First-principles data

With CHGNet 0.3.0 (machine-learned potential), we obtain for Ca3VO4 (Pm-3m) an elastic Debye temperature of 586.8 K.

When AlAs (sphalerite, F-43m) is measured, the Debye temperature is 417 K. With PBEsol+D3(BJ), we obtain for WZ AlAs an elastic Debye temperature of 372.0 K.

Calculations on LiZnAlF6 (P312) with PW91 yield an elastic Debye temperature of 503.1 K.

With rigid-ion Morse (force field), we obtain for Ti2Sn3O10 (P42/mnm) an elastic Debye temperature of 667.9 K.